Calculated properties

indium(I) sulfide (#157), (10-10) surface, film thickness 22.8 Å by LDA (remark: doubtful: it includes the strain energy of another functional's geometry) -> E_surf 0.50 J/m2
TaTcIrAl (#216), (110) surface, film thickness 6.5 Å by PET-OMat-S (machine-learned potential) -> E_surf 2.57 J/m2
BaSrTe2 (#160), (11-20) surface, film thickness 4.7 Å by PET-MAD-S 1.6 (machine-learned potential) -> E_surf 0.48 J/m2
SrRh2Bi2 (#11), (010) surface, film thickness 9.5 Å by PET-OMAD-S (machine-learned potential) -> E_surf 0.64 J/m2